{"formula": "monoclinic Ag3PF6Br2", "sg": "C2/m", "xc": "r2SCAN", "electric field gradient V_zz at P [×10²¹ V/m²]": -0.49, "EFG asymmetry parameter η at the P site": 0.28, "electric field gradient V_zz at Br [×10²¹ V/m²]": 15.5, "EFG asymmetry parameter η at the Br site": 0.11, "modulus of the bromine nuclear quadrupole coupling e²Qq/h [MHz]": 116, "highest Br NQR frequency [MHz]": 58.0}
{"formula": "Tl2InBr3", "sg": "R-3c", "xc": "r²SCAN+rVV10", "electric field gradient V_zz at Tl [×10²¹ V/m²]": -2.80, "EFG asymmetry parameter η at the Tl site": 0.00, "electric field gradient V_zz at In [×10²¹ V/m²]": -1.10, "EFG asymmetry parameter η at the In site": 0.00, "modulus of the indium nuclear quadrupole coupling e²Qq/h [MHz]": 20.5, "highest In NQR frequency [MHz]": 3.42}
{"formula": "La8Si5Bi", "sg": "I-4", "xc": "r2SCAN", "electric field gradient V_zz at Bi [×10²¹ V/m²]": 13.1, "EFG asymmetry parameter η at the Bi site": 0.00, "modulus of the bismuth nuclear quadrupole coupling e²Qq/h [MHz]": 133, "highest Bi NQR frequency [MHz]": 22.2}
{"formula": "Mo10Si5P", "sg": "I422", "xc": "r2SCAN", "electric field gradient V_zz at P [×10²¹ V/m²]": 4.99, "EFG asymmetry parameter η at the P site": 0.00}
{"formula": "tetragonal ZnAgTi", "sg": "P4/nmm", "xc": "r2SCAN", "electric field gradient V_zz at Zn [×10²¹ V/m²]": -2.48, "EFG asymmetry parameter η at the Zn site": 0.00, "modulus of the zinc nuclear quadrupole coupling e²Qq/h [MHz]": 7.32, "highest Zn NQR frequency [MHz]": 2.19}
{"formula": "monoclinic Sc6AsS5", "sg": "C2/m", "xc": "r2SCAN", "electric field gradient V_zz at As [×10²¹ V/m²]": 0.27, "EFG asymmetry parameter η at the As site": 0.25, "modulus of the arsenic nuclear quadrupole coupling e²Qq/h [MHz]": 2.01, "highest As NQR frequency [MHz]": 1.01}
{"formula": "rhombohedral LiCoC2O6", "sg": "R-3", "xc": "r²SCAN+U", "electric field gradient V_zz at Li [×10²¹ V/m²]": -0.097, "EFG asymmetry parameter η at the Li site": 0.00, "modulus of the lithium nuclear quadrupole coupling e²Qq/h [MHz]": 0.094, "highest Li NQR frequency [MHz]": 0.047, "electric field gradient V_zz at Co [×10²¹ V/m²]": 0.146, "EFG asymmetry parameter η at the Co site": 0.03}
{"formula": "monoclinic ZrAgRbSe3", "sg": "P2_1/m", "xc": "r²SCAN+rVV10", "electric field gradient V_zz at Zr [×10²¹ V/m²]": -4.78, "EFG asymmetry parameter η at the Zr site": 0.50, "modulus of the zirconium nuclear quadrupole coupling e²Qq/h [MHz]": 20.3, "highest Zr NQR frequency [MHz]": 5.84}
{"formula": "Tl2MgMnBr6", "sg": "P21/c", "xc": "r²SCAN+U+rVV10", "electric field gradient V_zz at Tl [×10²¹ V/m²]": 3.75, "EFG asymmetry parameter η at the Tl site": 0.94, "electric field gradient V_zz at Mg [×10²¹ V/m²]": -0.119, "EFG asymmetry parameter η at the Mg site": 0.56, "modulus of the magnesium nuclear quadrupole coupling e²Qq/h [MHz]": 0.573, "highest Mg NQR frequency [MHz]": 0.163}
{"formula": "orthorhombic RhCrZnO4", "sg": "Imma", "xc": "r²SCAN+U", "electric field gradient V_zz at Zn [×10²¹ V/m²]": -0.98, "EFG asymmetry parameter η at the Zn site": 0.31, "modulus of the zinc nuclear quadrupole coupling e²Qq/h [MHz]": 2.88, "highest Zn NQR frequency [MHz]": 0.849, "electric field gradient V_zz at Cr [×10²¹ V/m²]": -0.79, "EFG asymmetry parameter η at the Cr site": 0.24}
{"formula": "SrAg4In4", "sg": "I4/m", "xc": "r2SCAN", "electric field gradient V_zz at Sr [×10²¹ V/m²]": -4.13, "EFG asymmetry parameter η at the Sr site": 0.00, "modulus of the strontium nuclear quadrupole coupling e²Qq/h [MHz]": 30.4, "highest Sr NQR frequency [MHz]": 5.07, "electric field gradient V_zz at Ag [×10²¹ V/m²]": -5.01, "EFG asymmetry parameter η at the Ag site": 0.22}
{"formula": "monoclinic Zn3Rb2F8", "sg": "C2/m", "xc": "r2SCAN", "electric field gradient V_zz at Rb [×10²¹ V/m²]": -7.56, "EFG asymmetry parameter η at the Rb site": 0.44, "modulus of the rubidium nuclear quadrupole coupling e²Qq/h [MHz]": 24.4, "highest Rb NQR frequency [MHz]": 12.6}